Simulation summary

We ran r²SCAN on moganite (SiO2) (C2/c) and found that its density is 2.64 g/cm³, its energy above competing phases is -427 meV/atom and its cohesive energy is 6.44 eV/atom. When SiO2 (phase not stated) is measured, the density is 2.65 g/cm³ (crystalline) and the cohesive energy is 6.43 eV per atom (heats of formation). When Ag₂NiO₂ (C2/m) is calculated with r²SCAN, the density is 8.15 g/cm³, the energy above competing phases is 8 meV/atom, the cohesive energy is 3.85 eV/atom and the states at Fermi level is 0.28 per eV per atom. When CaRu2SiC (Cmcm) is calculated with r²SCAN, the density is 6.21 g/cm³, the energy above competing phases is 3 meV/atom, the cohesive energy is 5.85 eV/atom and the states at Fermi level is 0.66 per eV per atom. When Ni₄O(PO₄)₂ (P2₁/c) is calculated with r2SCAN+U, the density is 4.67 g/cm³ and the energy above competing phases is 38 meV/atom.